Simulation summary

* BaCoGe (P4/nmm, tetragonal): DFT (PBEsol) a 3.991 angstrom, cell length c 9.719 angstrom, theoretical density 5.770 g/cm^3, mean nearest-neighbour distance 2.635 angstrom, closest atom–atom distance 2.322 angstrom
* RuNiSi (0 0 1) surface (Pnma, orthorhombic), thickness t = 10.4 Å: hybrid DFT (HSE06) mean density of states in a window of roughly ±0.2 eV centred on E<sub>F</sub> 0.454 states/eV per atom
* Nb5IrRh4 (P4/mmm), (110) surface, 8.0 Å film: hybrid DFT (HSE06) mean density of states in a window of roughly ±0.2 eV centred on E<sub>F</sub> 0.776 states/eV per atom
* HgZn<sub>2</sub>S<sub>3</sub> (P3m1, trigonal): TM harmonic average of the effective mass of holes over crystal directions 0.327 m₀